DFT results

When FeMnZn4 (space group P4/mmm, tetragonal) is calculated with HSE06 hybrid DFT, the theoretical E_g is 0.0 eV.